We ran vdW-DF2 on Ti4ZnGeC2 (P-6m2) and found that its energy of formation is -0.68 eV/atom. When Gd2CuO4 (I4/mmm) is calculated with GGA-PBEsol (remark: doubtful), the density of states within about 0.2 eV of the Fermi level is 0.112 states/eV per atom and the spin polarisation near the Fermi level is 14.41 %. When Ti3YN (titanium yttrium nitride) (Pm-3m) is calculated with GGA-PBE (remark: doubtful: it includes the strain energy of another functional's geometry), the energy of formation is -0.48 eV/atom. When Ti2PtPdSi4 (titanium platinum palladium silicide) (Pm) (-3.6% biaxial strain in the (100) plane, other dimensions held) is calculated with revPBE, the density of states within about 0.2 eV of the Fermi level is 0.346 states/eV per atom. When NiRhAl3 intermetallic (P3m1) is calculated with GGA-PBEsol, the volume is 14.4 Å³/atom. When RbSr2V3O10 (P4/mmm) is calculated with PBE+U, the volume is 13.4 Å³/atom. When SnNiTe2 (tin nickel telluride) (R-3m) is calculated with GGA-PBEsol, the calculated band gap is 0.00 eV. We ran AM05 on Cu7Ga (P2/m) and found that its energy of formation is -0.04 eV/atom. We ran GGA-PBE on MgCdZn3O5 (magnesium cadmium zinc oxide) (R3m) (+1.5% biaxial strain in the (10-10) plane) and found that its lattice constant a is 3.298 Å, its lattice constant c is 41.96 Å, its density is 5.127 g/cm³, its mean distance to the nearest neighbour is 2.022 Å, its shortest distance from Cd to its first shell of neighbours is 2.188 Å and its longest distance from Cd to its first shell of neighbours is 2.249 Å. When Nb4TiCN4 (R3m) (at 7.5 GPa) is calculated with DFT-LDA, the density of states within about 0.2 eV of the Fermi level is 0.433 states/eV per atom. When GaSn2N (gallium tin nitride) (P63/mmc) is calculated with PET-OMAD-S (machine-learned potential), the energy of formation is 0.26 eV/atom. When Tl2Te5 (thallium telluride) (I4/m) (-1.6% biaxial strain in the (110) plane) is calculated with GGA-PBEsol, the lattice constant c is 7.265 Å, the density is 7.636 g/cm³, the mean distance to the nearest neighbour is 2.904 Å, the shortest distance from Tl to its first shell of neighbours is 2.885 Å, the longest distance from Tl to its first shell of neighbours is 2.893 Å and the strain normal to the (110) plane is 0.698 %.